DFT results

[LAK on r2SCAN geometries] a-InGaZnO4 at a low density of 5.53 g/cm³, O atom (bonded to 3 Ga at 1.89 to 1.92 Å), melt-quench model no. 4, without defects (remark: such values missed their lab check; a learned potential made the glass): ¹⁷O quadrupole coupling constant (C_Q) = 5.18 MHz